First-principles data

Q: What does PET-OMat-S+D3(BJ) (machine-learned potential) give for tetragonal Ba<sub>3</sub>ZrSn<sub>2</sub>O<sub>9</sub> (P4/mmm)?
A: The volume is 14.6 Å³ per atom.

Task: estimate the GGA-PBE result for tetragonal ZnGeP<sub>2</sub> (I-42d) (lattice parameters set to CdGeP<sub>2</sub> values).
Answer: hole effective mass m<sub>h</sub>* harmonically averaged over directions 0.122 m_0
When unstrained ZnGeP2 (chalcopyrite, I-42d) is measured, the hole mass is 0.5 m_e.

Q: What does GGA-PBE give for half-Heusler TiFeTe?
A: The compression modulus is 145 GPa.

Task: estimate the PW91 result for delta-NbN (remark: doubtful: it includes the strain energy of another functional's geometry).
Answer: energy difference ΔE with respect to the wurtzite phase -198.2 meV/atom

Q: What does HSE06@PBE give for tetragonal ordered Hf<sub>0.5</sub>Zr<sub>0.5</sub>O<sub>2</sub> (P-4m2) ([001], [110] shear strain component = +2.4%)?
A: The calculated bandgap energy is 6.30 eV.

Task: estimate the MACE-MPA-0 (machine-learned potential) result for tetragonal Ba<sub>2</sub>LaCu<sub>2</sub>NbO<sub>8</sub> (P4/mmm).
Answer: compression modulus 118 GPa

Q: What does GGA-PBEsol give for Au2CuSn3 (P63/mmc)?
A: The ΔE<sub>f</sub> is -0.18 eV/atom.

Task: estimate the GGA-PBEsol result for rhombohedral ordered Ge<sub>2.5</sub>Si<sub>0.5</sub>N<sub>4</sub> (R-3m) (-1.2% strain applied along the [1-100] axis).
Answer: volume 9.6 Å³ per atom

Q: What does MACE-MPA-0 (machine-learned potential) give for L12 FeCu3 (Pm-3m) (remark: not the ground state)?
A: The Voigt–Reuss–Hill shear modulus is 49.14 GPa, the isotropic Young's modulus in the Voigt–Reuss–Hill (VRH) scheme is 131.3 GPa, the elastic stiffness coefficient c<sub>11</sub> is 162.3 GPa, the elastic stiffness coefficient c<sub>12</sub> is 118.7 GPa, the elastic stiffness coefficient c<sub>44</sub> is 83.99 GPa and the Voigt-Reuss-Hill Poisson ratio ν<sub>VRH</sub> is 0.336.

Task: estimate the r2SCAN meta-GGA result for fluorite ThO<sub>2</sub>.
Answer: ε<sub>s</sub> 20.6
When ThO2 (Fm-3m) is measured, the static permittivity is 18.6 (bulk material).

Task: estimate the r2SCAN meta-GGA result for Ge5SnN8 (Pm) (+1% biaxial strain in the (100) plane).
Answer: calculated direct band gap 1.964 eV

Q: What does PBE0@PBE give for a sheet of Bi2Te3 (-1% biaxial strain in its plane)?
A: The ionisation energy is 5.97 eV.

Q: What does PET-MAD-S 1.6 (machine-learned potential) give for HfTaC2 (P2/m) (P2/m order)?
A: The compression modulus is 237 GPa.

Task: estimate the GGA-PBE result for orthorhombic ordered AlP<sub>0.75</sub>As<sub>0.25</sub> (Amm2).
Answer: ΔE<sub>f</sub> -0.59 eV/atom

Q: What does GGA-PBEsol give for tetragonal NbCoAl<sub>2</sub> (P4/mmm) (moments aligned ferromagnetically)?
A: The ΔE<sub>f</sub> is -0.31 eV/atom.

Q: What does PET-OMat-S (machine-learned potential) give for orthorhombic Ta<sub>2</sub>W<sub>3</sub> (Fmmm) (-1% strain applied along the [100] axis)?
A: The E<sub>strain</sub> is 1.477 meV/atom and the uniaxial normal stress (compression negative) is -2.801 GPa.